GaB2NP2 (space group P3m1) by LDA -> reciprocal of the direction-averaged inverse hole effective mass 0.379 m_e
LiAsN$_{2}$ (space group I-42d) by r²SCAN -> reciprocal of the direction-averaged inverse hole effective mass 1.548 m_e
RbCsH$_{2}$Cl$_{4}$ (space group I422) by WC (remark: doubtful) -> reciprocal of the direction-averaged inverse hole effective mass 4.000 m_e
yttrium indium sulfide (YInS$_{2}$) (space group R-3m) by SOGGA -> reciprocal of the direction-averaged inverse hole effective mass 0.260 m_e, G$_{Hill}$ 28.39 GPa, polycrystalline Young's modulus (Hill) 71.29 GPa, elastic stiffness coefficient c$_{11}$ 86.07 GPa, elastic stiffness coefficient c$_{12}$ 22.44 GPa
Li$_{2}$TeSeO$_{6}$F$_{2}$ (space group Cm) by HSE06+D3(BJ) (remark: doubtful) -> reciprocal of the direction-averaged inverse hole effective mass 6.830 m_e
barium strontium yttrium oxide (BaSr$_{2}$Y$_{4}$O$_{9}$) (space group R3) by GAM (remark: doubtful) -> reciprocal of the direction-averaged inverse hole effective mass 1.699 m_e
barium lead selenide (BaPbSe$_{2}$) (space group R-3m) by r²SCAN -> reciprocal of the direction-averaged inverse hole effective mass 0.402 m_e
potassium thallium aluminum fluoride (KTl$_{2}$AlF$_{6}$) (space group Fm-3m) by WC -> reciprocal of the direction-averaged inverse hole effective mass 1.119 m_e